Simulation summary

| Formula | Symmetry | Case | Functional | Result |
|---|---|---|---|---|
| PbSnO$_2$S | I4mm | - | r2SCAN | density of electronic states g(E) within roughly 0.2 eV on either side of the Fermi level 0.312 states/eV per atom |
| CoAuAg$_2$ | Pmm2 | ferromagnetic (001) planes stacked antiferromagnetically | LDA | net magnetization 0.00 μB/atom |
| Be$_2$Cd$_3$S$_4$Te | I$\bar{4}$m2 | - | PET-OMat-S (machine-learned potential) | VRH shear modulus G 16.99 GPa; Young's modulus (Voigt–Reuss–Hill average) 46.61 GPa; elastic tensor component C$_{11}$ 87.23 GPa; elastic tensor component C$_{12}$ 38.39 GPa; elastic tensor component C$_{13}$ 51.25 GPa; elastic tensor component C$_{33}$ 91.56 GPa |
| InB2N2P | Imm2 | - | PBEsol | formation enthalpy -0.50 eV/atom |
| WNbTe₄ | - | 2D sheet | BLYP | calculated E$_{gap}$ 0.00 eV |
| ordered Sn$_{0.2}$Si$_{0.3}$Ge$_{0.5}$ | Imm2 | ε_[010] = -1.5%, uniaxial | r2SCAN | strain energy per atom 2.388 meV atom⁻¹; uniaxial normal stress (compression negative) -2.039 GPa |
| LiAg$_2$Cd | Fm$\bar{3}$m | - | PBEsol | elastic tensor component C$_{44}$ 38.64 GPa; Poisson's ratio from the Hill-averaged bulk and shear moduli 0.424 |
| K$_4$SbTaO$_6$ | P3 | ε_[0001] = -3%, uniaxial | PBE | lowest ω$_{opt}$(Γ) (< 0 if imaginary) 60.23 cm⁻¹ |
| CaGaSnH | P3m1 | - | HSE06 | calculated smallest valence-to-conduction band gap at the same k-point 1.406 eV |
| MoReS$_4$ | P$\bar{3}$m1 | at 6 GPa | PBE+D3(BJ) | change in cell volume -7.775 % |
| InS | P6$_3$/mmc | in the unit cell of InSe | r²SCAN+rVV10+SOC | elastic tensor component C$_{13}$ 1.57 GPa; elastic tensor component C$_{33}$ 3.80 GPa; elastic tensor component C$_{44}$ 5.79 GPa; Poisson's ratio from the Hill-averaged bulk and shear moduli 0.142 |
| PbSiSb2 | R3m | - | PET-OMat-S (machine-learned potential) | volume per atom 34.6 Å^3/atom |